an O vacancy near the interface of SiO2 on Si0.75Ge0.25(001) strained to Si (0.4 Å into the amorphous SiO2 from interface 1) was studied in DFT-r2SCAN (remark: one site in one model; one charge is only metastable; the same calculation in HSE06 missed its lab check), where its +2/+1 CTL relative to the Si0.75Ge0.25 VBM equals -0.29 eV, its +2/0 CTL relative to the Si0.75Ge0.25 VBM equals -1.59 eV and its +1/0 CTL relative to the Si0.75Ge0.25 VBM equals -2.89 eV.

Within DFT-HSE06, Au substituting for Si, plus added H, near the interface of the HfO2/SiO2 stack on Si0.75Ge0.25(001) strained to Si (distance into Si0.75Ge0.25 from interface 1: 3.0 Å (upper (001) face of Si0.75Ge0.25, SiO2 overlayer)) (remark: one site in one model; one charge is only metastable; not checked against measurements) is found to have a +1/0 CTL relative to the Si0.75Ge0.25 VBM of -0.22 eV and a -1/-2 CTL relative to the Si0.75Ge0.25 VBM of 0.96 eV.

S on Si's site near the interface of pseudomorphic Si0.75Ge0.25 on Si(001) (in Si0.75Ge0.25, 2.1 Å from interface 1, bonded to 4 Si atoms) was studied in DFT-HSE06 (remark: one site in one model; this method missed its lab check), where its +2/+1 CTL relative to the Si0.75Ge0.25 VBM equals 0.25 eV, its (+2/+1) charge transition level below the CBM of Si0.75Ge0.25 equals 0.66 eV, its energy of the +2/+1 charge transition level above the valence-band maximum of silicon equals 0.51 eV, its separation of the Si conduction-band bottom from the +2/+1 charge-state transition level, E_CBM − ε equals 0.61 eV, its +1/0 CTL relative to the Si0.75Ge0.25 VBM equals 0.69 eV and its (+1/0) charge transition level below the CBM of Si0.75Ge0.25 equals 0.22 eV.